Computed values

- ordered GaAlTe2.5Se0.5 (#8): HSE06+D3(BJ) cell volume per atom 26.4 Å3/atom
- ordered In0.8Ga0.2P0.8As0.2 (#44): PET-OMat-S (machine-learned potential) cell volume per atom 25.9 Å3/atom